Calculated properties

When Ni6Pt2Ge (space group C2/m) is calculated with r²SCAN+SOC, the orbital moment of Pt with magnetisation in the [−0.28 0 1] direction is 0.070 μ_B and the Pt orbital moment for magnetization along the b axis is 0.083 μ_B.

We ran r²SCAN+SOC on Fe3AuO (space group Cmcm) and found that its magnetocrystalline anisotropy energy per unit volume is 0.57 MJ/m³, its MCA energy is 0.074 meV per magnetic atom, its μ₀H_a is 0.79 T, its magnetic hardness parameter κ is 0.47 and its theoretical maximum energy product is 635 kJ/m³.

We ran r2SCAN on Fe4Ni3Pt (space group Pmma) and found that its principal EFG component Vzz at the Pt site is 3.30 ×10²¹ V/m² and its asymmetry parameter of the electric field gradient at Pt is 0.46.

When Rh2Pd3Pt2 (space group P-1) is calculated with r2SCAN, the principal EFG component Vzz at the Pt site is -1.83 ×10²¹ V/m² and the asymmetry parameter of the electric field gradient at Pt is 0.54.

We ran r²SCAN+rVV10 on CeScH2Br4 (space group P-6m2) and found that its computed VBM–CBM gap is 0.70 eV.

We ran r²SCAN with HSE06 band edges on Cr on Hf's site in HfZr3O8 (space group I-42m) (in the growth that favours it most) and found that its formation energy E_f of the defect with charge +2 for a Fermi level at the top of the valence band is -2.96 eV, its formation energy E_f of the defect with charge +1 for a Fermi level at the top of the valence band is -1.03 eV, its formation energy E_f of the defect with charge 0 for a Fermi level at the top of the valence band is 1.03 eV, its formation energy E_f of the defect with charge -1 for a Fermi level at the top of the valence band is 3.67 eV, its formation energy E_f of the defect with charge -2 for a Fermi level at the top of the valence band is 8.39 eV and its formation energy E_f of the defect with charge -4 for a Fermi level at the top of the valence band is 19.45 eV.

When AgFe(SeO4)2 (space group C2/m) is calculated with r²SCAN+SOC, the orbital moment of Fe with magnetisation in the [−0.75 −0.11 1] direction is 0.019 μ_B, the orbital moment of Ag with magnetisation in the [0.98 0.92 1] direction is 0.002 μ_B and the orbital moment of Fe with magnetisation in the [0.98 0.92 1] direction is 0.017 μ_B.

When MoPtSi (space group Pnma) is calculated with r2SCAN, the principal EFG component Vzz at the Pt site is -3.71 ×10²¹ V/m² and the asymmetry parameter of the electric field gradient at Pt is 0.78.

When Al on Ti's site in Ca2TiSnSi2O10 (space group P-1) (in the growth that favours it most) is calculated with r²SCAN with HSE06 band edges, the E_form (EF at midgap) is 0.77 eV.

When Ir2CuInB (space group P4/mmm) is calculated with r2SCAN, the principal EFG component Vzz at the Ir site is -25.6 ×10²¹ V/m², the asymmetry parameter of the electric field gradient at Ir is 0.55, the magnitude of the Ir quadrupole coupling constant is 505 MHz and the highest nuclear quadrupole resonance frequency of iridium is 265 MHz.

We ran r2SCAN on Ca3AgAu4 (space group P4/mmm) and found that its principal EFG component Vzz at the Au site is 10.9 ×10²¹ V/m², its asymmetry parameter of the electric field gradient at Au is 0.94, its magnitude of the Au quadrupole coupling constant is 145 MHz and its highest nuclear quadrupole resonance frequency of gold is 82.3 MHz.

When Ba2ZrVS6 (space group Fm-3m) is calculated with r2SCAN, the average partial charge on barium by Bader partitioning is 1.55 e, the average partial charge on zirconium by Bader partitioning is 2.16 e, the average partial charge on vanadium by Bader partitioning is 1.68 e and the average partial charge on sulfur by Bader partitioning is -1.16 e.